DFT results

luzonite-type Ga0.75Al0.25As (temperature: 600 K) was studied in DFT (r2SCAN), where its phonon frequency below which 50% of the heat is carried equals 53 cm^-1 and its phonon frequency below which 90% of the heat is carried equals 115 cm^-1.

Within DFT (r2SCAN), CuAu-ordered In0.5Ga0.5P (temperature: 600 K) is found to have a phonon frequency below which 50% of the heat is carried of 59 cm^-1 and a phonon frequency below which 90% of the heat is carried of 103 cm^-1.

Sc3MoO6 [R-3] (at 300 K) was studied in r2SCAN+U, where its phonon frequency below which 50% of the heat is carried equals 83 cm^-1 and its phonon frequency below which 90% of the heat is carried equals 207 cm^-1.

Within DFT (r2SCAN), BaZnO2 [Cmcm] (temperature: 300 K) is found to have a phonon frequency below which 50% of the heat is carried of 51 cm^-1 and a phonon frequency below which 90% of the heat is carried of 172 cm^-1.

LiHgPO4 [P-421m] (temperature: 600 K) was studied in r2SCAN+rVV10, where its phonon frequency below which 50% of the heat is carried equals 50 cm^-1 and its phonon frequency below which 90% of the heat is carried equals 191 cm^-1.

Within DFT (r2SCAN), Ba2N2F [C2/c] (temperature: 300 K) is found to have a phonon frequency below which 50% of the heat is carried of 50 cm^-1 and a phonon frequency below which 90% of the heat is carried of 120 cm^-1.

Within DFT (r2SCAN), Mg2FeH6 [Fm-3m] (temperature: 300 K) is found to have a phonon frequency below which 50% of the heat is carried of 130 cm^-1 and a phonon frequency below which 90% of the heat is carried of 285 cm^-1.

alpha-Hg2MoO4 [C2/c] (at 600 K) was studied in r2SCAN+rVV10, where its phonon frequency below which 50% of the heat is carried equals 33 cm^-1 and its phonon frequency below which 90% of the heat is carried equals 326 cm^-1.

Ho2Sn2O7 [Fd-3m] (at 300 K) was studied in DFT (r2SCAN), where its phonon frequency below which 50% of the heat is carried equals 48 cm^-1 and its phonon frequency below which 90% of the heat is carried equals 220 cm^-1.

Within DFT (r2SCAN), In2RhS4 [Imma] (temperature: 600 K) is found to have a phonon frequency below which 50% of the heat is carried of 37 cm^-1 and a phonon frequency below which 90% of the heat is carried of 127 cm^-1.

Co3NiSi8 [Pm-3m] (temperature: 600 K) was studied in DFT (r2SCAN), where its phonon frequency below which 50% of the heat is carried equals 135 cm^-1 and its phonon frequency below which 90% of the heat is carried equals 296 cm^-1.

LaBiO4 [C2/c] (temperature: 300 K) was studied in DFT (r2SCAN), where its phonon frequency below which 50% of the heat is carried equals 53 cm^-1 and its phonon frequency below which 90% of the heat is carried equals 203 cm^-1.

Within DFT (r2SCAN), Zn2SnSiP4 [I-4] (temperature: 300 K) is found to have a phonon frequency below which 50% of the heat is carried of 47 cm^-1 and a phonon frequency below which 90% of the heat is carried of 77 cm^-1.

Within r2SCAN+rVV10, YSiTe3 [P-31m] (at 300 K) is found to have a phonon frequency below which 50% of the heat is carried of 32 cm^-1 and a phonon frequency below which 90% of the heat is carried of 66 cm^-1.

Within DFT (r2SCAN), Ho2SiO4S [Pbcm] (temperature: 600 K) is found to have a phonon frequency below which 50% of the heat is carried of 60 cm^-1 and a phonon frequency below which 90% of the heat is carried of 308 cm^-1.

Within r2SCAN+rVV10, α-SnS [Pnma] (temperature: 300 K) is found to have a phonon frequency below which 50% of the heat is carried of 46 cm^-1 and a phonon frequency below which 90% of the heat is carried of 107 cm^-1.

Within DFT (r2SCAN), MnInCr4S8 [F-43m] (temperature: 600 K) is found to have a phonon frequency below which 50% of the heat is carried of 52 cm^-1 and a phonon frequency below which 90% of the heat is carried of 148 cm^-1.

Within r2SCAN+rVV10, GaAlSb2 [P-4m2] (at 300 K) is found to have a phonon frequency below which 50% of the heat is carried of 36 cm^-1 and a phonon frequency below which 90% of the heat is carried of 77 cm^-1.

ErAgW2O8 [C2/m] (at 300 K) was studied in DFT (r2SCAN), where its phonon frequency below which 50% of the heat is carried equals 58 cm^-1 and its phonon frequency below which 90% of the heat is carried equals 389 cm^-1.

Sr6ScAl(BO3)6 [R-3] (temperature: 300 K) was studied in DFT (r2SCAN), where its phonon frequency below which 50% of the heat is carried equals 62 cm^-1 and its phonon frequency below which 90% of the heat is carried equals 160 cm^-1.

BaSr3Zr4O12 [Pm] (at 300 K) was studied in DFT (r2SCAN), where its phonon frequency below which 50% of the heat is carried equals 66 cm^-1 and its phonon frequency below which 90% of the heat is carried equals 307 cm^-1.

AuInTe2 [I-42m] (at 300 K) was studied in r2SCAN+rVV10, where its phonon frequency below which 50% of the heat is carried equals 21 cm^-1 and its phonon frequency below which 90% of the heat is carried equals 48 cm^-1.

Al(SO4)F [C2/c] (temperature: 600 K) was studied in DFT (r2SCAN), where its phonon frequency below which 50% of the heat is carried equals 134 cm^-1 and its phonon frequency below which 90% of the heat is carried equals 466 cm^-1.

ZnCoSi2O6 [C2/c] (at 600 K) was studied in r2SCAN+U, where its phonon frequency below which 50% of the heat is carried equals 74 cm^-1 and its phonon frequency below which 90% of the heat is carried equals 494 cm^-1.

Within r2SCAN+rVV10, KMgAs [P4/nmm] (temperature: 600 K) is found to have a phonon frequency below which 50% of the heat is carried of 66 cm^-1 and a phonon frequency below which 90% of the heat is carried of 206 cm^-1.

Within DFT (r2SCAN), B6P [R-3m] (temperature: 300 K) is found to have a phonon frequency below which 50% of the heat is carried of 169 cm^-1 and a phonon frequency below which 90% of the heat is carried of 338 cm^-1.

LaFeTeO6 [P-31c] (at 300 K) was studied in r2SCAN+U, where its phonon frequency below which 50% of the heat is carried equals 63 cm^-1 and its phonon frequency below which 90% of the heat is carried equals 213 cm^-1.

Within r2SCAN+rVV10, LiBaP [P63/mmc] (temperature: 300 K) is found to have a phonon frequency below which 50% of the heat is carried of 44 cm^-1 and a phonon frequency below which 90% of the heat is carried of 166 cm^-1.

CsVS2 [C2/c] (temperature: 600 K) was studied in r2SCAN+rVV10, where its phonon frequency below which 50% of the heat is carried equals 87 cm^-1 and its phonon frequency below which 90% of the heat is carried equals 320 cm^-1.

Within r2SCAN+U, Ca2Ni3O8 [C2/m] (at 600 K) is found to have a phonon frequency below which 50% of the heat is carried of 90 cm^-1 and a phonon frequency below which 90% of the heat is carried of 241 cm^-1.

Mg6ZrS8 [Fm-3m] (temperature: 600 K) was studied in DFT (r2SCAN), where its phonon frequency below which 50% of the heat is carried equals 66 cm^-1 and its phonon frequency below which 90% of the heat is carried equals 238 cm^-1.

Within r2SCAN+U, Sr2NiSbO6 [I4/m] (temperature: 600 K) is found to have a phonon frequency below which 50% of the heat is carried of 79 cm^-1 and a phonon frequency below which 90% of the heat is carried of 319 cm^-1.